Simulation summary

When a substitutional Ga impurity at the Si site in 3C-silicon carbide (overall spin moment 1 μB when the defect charge is 0, 0 μB when it is -1) is calculated with HISS (remark: from an extrapolated curve; such values missed their lab check), the reorganization energy in charge state 0, from the optimized geometry of charge state -1 is 0.39 eV and the S_HR in charge state 0, from the geometry of charge state -1 is 8.0.

We ran G0W0@ωB97X-D3(BJ)//ωB97X-D3(BJ) on gaseous Ir(O)H2 (name: dihydridooxoiridium) (remark: not checked against measurements) and found that its binding energy of occupied level 13 counted down from the HOMO, degenerate levels counted once is 15.2 eV, its binding energy of occupied level 14 counted down from the HOMO, degenerate levels counted once is 28.9 eV and its binding energy of occupied level 15 counted down from the HOMO, degenerate levels counted once is 29.8 eV.

We ran r²SCAN with a full core hole on an O atom (neighbours Ga at 1.81 Å (which has 4 O), In at 2.14 Å (6 O), In at 2.21 Å (5 O); 3.12 Å from the defect) at an O vacancy (charge 0; the missing O was bonded to 1 In, 1 Ga and 2 Zn; nearest metals Ga at 1.7 Å, Zn at 2.0 Å, In at 2.4 Å, Zn at 2.5 Å and Ga at 3.2 Å) in amorphous In-Ga-Zn oxide (In:Ga:Zn = 3:2:1) (1 eV broadening, energy scale calibrated to ZnO's measured peak) (remark: such values missed their lab check; a learned potential made the glass) and found that its oxygen K-edge photoabsorption onset (defined by σ reaching 0.25 Mb) is 531.82 eV, its centroid energy of the O K-edge absorption spectrum between 528 and 548 eV is 538.23 eV, its energy of the 1st of 3 peaks in the oxygen K-edge X-ray absorption spectrum is 533.9 eV, its absorption peak position E_peak at the O K edge (peak 2 of 3) is 536.0 eV and its hν at O K-edge XAS peak 3 of 3 is 543.4 eV.

When a surface Hf atom (bonded to 6 O, and to F of the adsorbate; 1.6 Å below the adsorbate-free surface's top heavy atom) beside reacted HF (split into F (on Hf) and H (on N)) on aminated m-HfO₂(001) (3.8 μ-NH₂ nm⁻², 3.8 μ-OH nm⁻²) (surface coverage 0.95 nm⁻²) is calculated with r²SCAN ΔSCF on r²SCAN+rVV10 geometries (remark: its lab check passed, but had no case like this; the surface is metastable, as it has a lower form; other products may be lower; less sure for a transition metal in a compound), the binding energy offset of the hafnium 4f7/2 photoemission peak from the substrate's own peak is 0.24 eV, the initial-state contribution to the Hf 4f7/2 core-level shift relative to the substrate peak is 0.04 eV and the final-state (screening) contribution to the Hf 4f7/2 binding energy shift from the substrate line is 0.20 eV.

We ran HSE06-D3(BJ)//r²SCAN+rVV10 on the reaction O-H* + AlCl3 → O-AlCl2* + HCl (first ligand exchange) on wurtzite ZnO(101̄0), hydroxylated with 3.0 nm⁻² terminal OH, 3.0 nm⁻² bridging OH and 3.0 nm⁻² H₂O (A = 1.34 nm² per surface cell) (remark: not checked against measurements; other bonds change too) and found that its reactant adsorption energy (negative if bound) is -2.74 eV, its reaction energy with both reactants and products at infinite separation is -1.87 eV, its reaction energy ΔE, separated reactants → adsorbed products (before desorption) is -2.19 eV and its product desorption energy is 0.32 eV.

When an O atom (bonded to 4 Zn; 3.25 Å from the defect) at an O vacancy (charge +2; the missing O was bonded to 4 Zn; nearest metals Zn at 1.9 Å, Zn at 2.1 Å, Zn at 2.4 Å, Zn at 3.0 Å and Zn at 3.3 Å) in amorphous oxide of Ga and Zn in the atomic ratio 1:2 is calculated with r²SCAN (remark: such values missed their lab check; a learned potential made the glass), the ¹⁷O quadrupole coupling C_Q (eQV_zz/h) is 2.48 MHz and the EFG tensor asymmetry is 0.80.

We ran HSE06 on Tc on Ge's site in diamond-cubic Ge (space group Fd-3m) (in its lowest form at each charge) (remark: a charge isn't stable at this strain) and found that its charge transition level ε(0/-1) relative to the VBM at +2% biaxial strain in the (001) plane, most favorable defect orientation is -0.046 eV.

When the reaction N-H* + N-Ta(NMe2)4* → (N)2Ta(NMe2)3* + HNMe2 (later ligand exchange; following N-H* + Ta(NMe2)5 → N-Ta(NMe2)4* + HNMe2; the grafted Ta is bonded to one NH of the surface) on β-Si₃N₄(0001) slab with 6.0 NH₂ and 6.0 NH surface sites per nm² (in-plane supercell area of 1.50 nm²) is calculated with RPBE//r²SCAN+rVV10 (remark: r2SCAN+rVV10 missed its lab check on barriers; may be largely strain), the energy barrier is 1.74 eV and the reverse energy barrier from the product state before desorption is 1.23 eV.

When AlN (space group P63mc) doped with 1.3×10²¹ cm⁻³ Tl (2.78% of the Al sublattice) (neutral dopants in a periodic supercell, undoped r2SCAN lattice parameters, without SOC) is calculated with TASK on r²SCAN geometries (remark: not checked against measurements), the change in VBM energy due to doping, with the host atom cores as reference is 0.047 eV, the fraction of spectral weight preserved at the valence band edge is 83 % and the Tl character of the VBM is 3.6 %.

We ran G0W0@ωB97X-D3(BJ)//ωB97X-D3(BJ) on gaseous SiEt(OMe)2 (name: ethyldimethoxosilicon) (remark: not checked against measurements) and found that its binding energy of occupied level 13 counted down from the HOMO, degenerate levels counted once is 15.1 eV, its binding energy of occupied level 14 counted down from the HOMO, degenerate levels counted once is 15.6 eV, its binding energy of occupied level 15 counted down from the HOMO, degenerate levels counted once is 15.8 eV, its binding energy of occupied level 16 counted down from the HOMO, degenerate levels counted once is 16.4 eV, its binding energy of occupied level 17 counted down from the HOMO, degenerate levels counted once is 17.6 eV and its binding energy of occupied level 18 counted down from the HOMO, degenerate levels counted once is 20.4 eV.

When a Ga atom (bonded to 4 O at 1.83 to 1.87 Å) (the lower in coupling of 2 such) in amorphous oxide of Ga and Zn in the atomic ratio 1:1 (undefected host, quenched structure no. 7) is calculated with HSE06 on r²SCAN geometries (remark: such values missed their lab check; a learned potential made the glass), the ⁷¹Ga quadrupole coupling constant (C_Q) is 15.4 MHz.

We ran PBE0-D3(BJ)//ωB97X-D3(BJ) on the exchange reaction HfH₂F₂(g) + SiH₄(g) → HfH₃F(g) + SiH₃F(g) (remark: not checked against measurements) and found that its 298 K reaction enthalpy is 122.5 kJ/mol.